Computed values

Compound, Space group, Method, Enthalpy of formation [eV per atom]
BaPuF5, P4/mmm, r²SCAN, -4.18
monoclinic AgOP2Y2, "C2/m, monoclinic", r²SCAN, -1.82
Ag2MnF8, P-3m1, r2SCAN+U, -1.80
monoclinic Ag2Bi2Cs3Na, "Pm, monoclinic", r2SCAN+rVV10, -0.37
monoclinic Co3La8Rh2, "C2/m, monoclinic", r²SCAN, -0.21
tetragonal ordered LaMg0.5Zn0.5, "P4/mmm, tetragonal", r²SCAN, -0.23
tetragonal B2Ru2Y, "I4/mmm, tetragonal", r²SCAN, -0.55
tetragonal AlRu2W, "P4/mmm, tetragonal", r²SCAN, -0.41
cubic CdCr4Se8, "F-43m, cubic", r²SCAN, -0.73
hexagonal CoMnSi, "P-62m, hexagonal", r²SCAN, -0.44
orthorhombic HgI2Na2S, "Cmcm, orthorhombic", r2SCAN+rVV10, -1.04
monoclinic GeK2Se3, "C2/m, monoclinic", r2SCAN+rVV10, -1.00